First-principles data

bayerite (ATH)
functional: r²SCAN+rVV10
in-plane effective electron mass m*e,∥: 0.46 m_0
electron effective mass mn* (density of states): 0.45 m_0
effective density of states in the conduction band at room temperature: 7.5e+18 cm⁻³
energy separation between the two lowest conduction bands: 2.09 eV
mh*: 7.6 m_0
in-plane hole effective mass: 8.4 m_0

bismuth copper fluoride (BiCuF6) (space group C2/m, No. 12)
functional: r²SCAN+rVV10
in-plane effective electron mass m*e,∥: 8.9 m_0
electron effective mass mn* (density of states): 9.1 m_0
effective density of states in the conduction band at room temperature: 6.9e+20 cm⁻³
E(next same-spin CB) − E(lowest CB): 0.00 eV
mh*: 1.7 m_0
in-plane hole effective mass: 1.2 m_0

CoTeCl (space group C2/m, No. 12)
functional: r²SCAN+rVV10
in-plane effective electron mass m*e,∥: 0.69 m_0
electron effective mass mn* (density of states): 2.7 m_0
effective density of states in the conduction band at room temperature: 1.1e+20 cm⁻³
energy separation between the two lowest conduction bands: 0.23 eV
mh*: 3.4 m_0
in-plane hole effective mass: 2.9 m_0

cobalt protactinium telluride (CoPaTe2) (space group P1, No. 1)
functional: r²SCAN+rVV10
in-plane effective electron mass m*e,∥: 0.93 m_0
electron effective mass mn* (density of states): 2.3 m_0
effective density of states in the conduction band at room temperature: 9e+19 cm⁻³
energy separation between the two lowest conduction bands: 0.35 eV
mh*: 0.86 m_0
in-plane hole effective mass: 1.5 m_0

lithium actinium iodide (LiAcI4) (space group C2/m, No. 12)
functional: r²SCAN+rVV10
in-plane effective electron mass m*e,∥: 0.75 m_0
electron effective mass mn* (density of states): 2.7 m_0
effective density of states in the conduction band at room temperature: 1.1e+20 cm⁻³
energy separation between the two lowest conduction bands: 1.42 eV
mh*: 1.4 m_0
in-plane hole effective mass: 3.2 m_0

Tl2TiS3 (space group P21/m)
functional: r²SCAN+rVV10
in-plane effective electron mass m*e,∥: 1.3 m_0
electron effective mass mn* (density of states): 3.1 m_0
effective density of states in the conduction band at room temperature: 1.4e+20 cm⁻³
energy separation between the two lowest conduction bands: 0.06 eV
mh*: 0.47 m_0
in-plane hole effective mass: 0.36 m_0

silver mercury indium bromide (AgHg2InBr4) (space group P1, No. 1)
functional: r²SCAN+rVV10
in-plane effective electron mass m*e,∥: 0.74 m_0
electron effective mass mn* (density of states): 1.0 m_0
effective density of states in the conduction band at room temperature: 2.6e+19 cm⁻³
energy separation between the two lowest conduction bands: 0.61 eV
mh*: 0.55 m_0
in-plane hole effective mass: 0.46 m_0

lead(II) selenite (PbSeO3) (space group P21/m, No. 11)
functional: DFT-r2SCAN
in-plane effective electron mass m*e,∥: 0.44 m_0
electron effective mass mn* (density of states): 0.57 m_0
effective density of states in the conduction band at room temperature: 1.1e+19 cm⁻³
energy separation between the two lowest conduction bands: 0.55 eV
mh*: 1.8 m_0
in-plane hole effective mass: 2.5 m_0